First-principles data

Task: estimate the r²SCAN result for Sn$_2$IF$_3$ (Cmcm).
Answer: electron effective mass along a 0.42 m_e, electron effective mass along the c axis 0.45 m_e and b-axis electron effective mass 2.1 m_e

Task: estimate the r2SCAN+rVV10 result for C$_7$H$_7$ClCuNO (P2$_1$/c).
Answer: m$_e$* (3° from [100]) 6.3 m_e, b-axis electron effective mass 22 m_e and m$_e$* (3° from c*) 32 m_e

Task: estimate the r2SCAN+rVV10 result for Ba$_2$Ca$_2$Bi$_2$Se (I4/mmm).
Answer: m$_e$* (∥ ab) 0.20 m_e and electron effective mass along the c axis 1.3 m_e

Task: estimate the r2SCAN+U result for Co$_2$Te$_3$O$_7$(SeO$_3$) (Pnma).
Answer: b-axis electron effective mass 0.85 m_e, electron effective mass along a 1.3 m_e and electron effective mass along the c axis 44 m_e

Task: estimate the r²SCAN result for Rb$_3$(B$_{12}$H$_{12}$)At (R-3m).
Answer: m$_e$* (∥ ab) 0.38 m_e and electron effective mass along the c axis 0.47 m_e

Q: What does r2SCAN+U give for Ca2Cr2O5 (Ima2)?
A: The electron effective mass along the c axis is 1.0 m_e and the electron effective mass along a is 8.0 m_e.

Task: estimate the r2SCAN+rVV10 result for LaSBr (lanthanum sulfide bromide) (P2$_1$/c).
Answer: electron effective mass along the c axis 0.60 m_e and b-axis electron effective mass 1.6 m_e

Task: estimate the r²SCAN result for Sn$_5$O(PO$_4$)$_6$ (R-3).
Answer: m$_e$* (∥ ab) 0.98 m_e and electron effective mass along the c axis 1.2 m_e

Task: estimate the r2SCAN+U+rVV10 result for RbZn$_2$MnCl$_8$ (P-1).
Answer: electron m* at 4° relative to [110] 1.4 m_e, electron m* at 25° relative to [1−11] 5.8 m_e and electron m* at 15° relative to [1−1−1] 18 m_e

Q: What does r2SCAN+rVV10 give for K3AuBr2 (I4/mmm)?
A: The m$_e$* (∥ ab) is 0.38 m_e.

Task: estimate the r2SCAN+rVV10 result for C$_{12}$H$_{24}$MnN$_{10}$O$_{10}$ (P-1).
Answer: electron mass in a direction 14° away from the perpendicular to the b–c plane 8.6 m_e and electron effective mass m$_e$* (14° off the b-axis) 32 m_e

Q: What does r2SCAN+rVV10 give for CsRbSn$_2$Bi$_2$ (P3m1)?
A: The m$_e$* (∥ ab) is 0.26 m_e and the electron effective mass along the c axis is 0.18 m_e.